{"formula": "orthorhombic Ni17Ca5Ge8", "sg": "Amm2, No. 38", "xc": "r2SCAN meta-GGA", "mean atoms-in-molecules (AIM) charge on Ca [e]": 1.38, "mean atoms-in-molecules (AIM) charge on Ni [e]": -0.30, "mean atoms-in-molecules (AIM) charge on Ge [e]": -0.23}